Simulation summary

DFT (PBEsol) run on Pb3Sn2S2Te3 in Cm, #8 finished: mean first-shell distance ⟨R⟩ for the Pb site = 3.130 Å